First-principles data

We ran r2SCAN meta-GGA on an In atom (with a share of the trapped electrons; neighbours O at 2.06, 2.09 and 2.24 Å; nearest metal Ga at 2.66 Å; 3.84 Å from the defect) at an O vacancy holding one H (charge -1; as H on metal; the missing O was bonded to 2 In and 1 Ga; nearest metals Ga at 1.7 Å, In at 2.1 Å, Zn at 2.7 Å, In at 3.4 Å and Zn at 3.5 Å) in In-Ga-Zn oxide (amorphous, 4:2:3 metal atomic ratio) (remark: such values missed their lab check, which had only other elements; a learned potential made the glass; it may ionize in a larger cell; metals trap two of the electrons, and in HSE06 such forms are almost never as stable as charge +1; includes a lasting rearrangement of the glass; the sign means little, as η is near 1) and found that its ¹¹⁵In NQCC (C_Q) is -278 MHz and its η<sub>Q</sub> is 0.93. When the intermediate in the aqueous oxidation of the Ge-Ge bond of Ge(GeH3)F2-GeH3 (a cluster model of germanium) by H2O2 (3 further explicit waters, etchant at 1 mol/L, multistep oxidation; at this point: adduct) is calculated with ωB97M-V/SMD//B3LYP-D4, the Ge-Ge Wiberg bond order (bond to the leaving group) is 0.93, the IAO charge on the central Ge atom is 0.95 e, the IAO charge on the leaving Ge is 0.28 e and the Wiberg bond order of the new Ge–O bond is 0.60. We ran r2SCAN meta-GGA on an O atom (bonded to 1 In and 2 Ga; 2.67 Å from the defect) at an O vacancy holding one H (charge -1; as H on metal; the missing O was bonded to 2 In and 1 Ga; nearest metals Ga at 1.8 Å, In at 2.2 Å, In at 2.2 Å, Ga at 3.4 Å and In at 3.5 Å) in In-Ga-Zn oxide (amorphous, 2:3:1 metal atomic ratio) (remark: such values missed their lab check; a learned potential made the glass; it may ionize in a larger cell; metals trap two of the electrons, and in HSE06 such forms are almost never as stable as charge +1; includes a lasting rearrangement of the glass) and found that its NQCC C_Q for ¹⁷O is 3.15 MHz and its η<sub>Q</sub> is 0.45. When In(NMe2)3 adsorbed on hydroxylated wurtzite ZnO(10-10), with 3.0 terminal OH, 3.0 bridging OH and 3.0 H2O per nm² (associative (non-dissociative) adsorption at 0.75 nm⁻²) is calculated with HSE06-D3//r²SCAN+rVV10 (remark: not checked against measurements; counts from the monomer, though the vapour can be largely dimers; at best metastable, as a reacted form is lower in r2SCAN+rVV10; a bond of the surface opens), the adsorbate binding energy E<sub>b</sub> (more negative = stronger binding) is -1.82 eV.